Computed values

We ran HSEsol on CuNOF4 (space group Cc) and found that its magnetic moment per atom is 0.00 μB/atom.
When W3O8 (space group Cmmm) is calculated with r2SCAN, the magnetic moment per atom is 0.00 μB/atom.
We ran r2SCAN+rVV10 on Rb2NaIn3Te6 (space group Ibam) and found that its magnetic moment per atom is 0.00 μB/atom.
We ran r2SCAN on Cr2SiB2 (space group Cmmm) and found that its magnetic moment per atom is 0.00 μB/atom.
We ran HSE06 on ordered BaHf0.125Ti0.875O3 (space group I4mm) and found that its magnetic moment per atom is 0.00 μB/atom.
When chromium oxide (Cr9O14) (space group R32) is calculated with r2SCAN+U, the magnetic moment per atom is 0.00 μB/atom.
We ran r2SCAN on indium gallium nitride (InGa2N3) (space group Cc) and found that its magnetic moment per atom is 0.00 μB/atom.
When YMg2Zr5CN7 (space group I4mm) is calculated with r2SCAN, the magnetic moment per atom is 0.00 μB/atom.
When AgInS2 (space group R-3m) is calculated with r2SCAN, the magnetic moment per atom is 0.00 μB/atom.
We ran r2SCAN+rVV10 on BiSb3Te6 (space group R3m) and found that its magnetic moment per atom is 0.00 μB/atom.
We ran PBEsol on intermetallic Hg3In2 (space group I-43d) and found that its magnetic moment per atom is 0.00 μB/atom.
When LiNiAsO4 (space group Pnma) is calculated with r2SCAN+U, the magnetic moment per atom is 0.00 μB/atom.
We ran r2SCAN+rVV10 on lithium yttrium magnesium arsenide (LiY3MgAs4) (space group P2/m) and found that its magnetic moment per atom is 0.00 μB/atom.
We ran r2SCAN on intermetallic NiCu3 (space group Pm-3m) and found that its magnetic moment per atom is 0.00 μB/atom.
When gold aluminum telluride (AuAlTe2) (space group Ibam) is calculated with r2SCAN+rVV10, the magnetic moment per atom is 0.00 μB/atom.
When TaW3O12(NO2) (space group R-3m) is calculated with r2SCAN+U, the magnetic moment per atom is 0.00 μB/atom.
When bismuth gold oxide (BiAuO2) (space group Pnma) is calculated with r2SCAN, the magnetic moment per atom is 0.00 μB/atom.
When intermetallic Au4Al3 (space group I4/mmm) is calculated with r2SCAN, the magnetic moment per atom is 0.00 μB/atom.
When molybdenum sulfide selenide (space group P6_3mc) is calculated with HSE06+D3, the magnetic moment per atom is 0.00 μB/atom.
When TlBi3Te2I6 (space group Pc) is calculated with r2SCAN+rVV10, the magnetic moment per atom is 0.00 μB/atom.
When niobium rhenium nickel boride (Nb5ReNi2B6) (space group Amm2) is calculated with r2SCAN, the magnetic moment per atom is 0.00 μB/atom.
We ran r2SCAN+rVV10 on Be4PoTe3 (space group R3m) and found that its magnetic moment per atom is 0.00 μB/atom.
When PbCuOSe (space group P4/nmm) is calculated with PBEsol, the magnetic moment per atom is 0.00 μB/atom.
We ran HSE06 on rubidium scandium telluride (RbSc5Te8) (space group C2/m) and found that its magnetic moment per atom is 0.00 μB/atom.